According to r2SCAN+rVV10, At2Ce2Ge (P-3m1, trigonal) has an avg. Bader vol. (Ce) of 23.6 Å³, an avg. Bader vol. (Ge) of 37.2 Å³ and an avg. Bader vol. (At) of 52.1 Å³.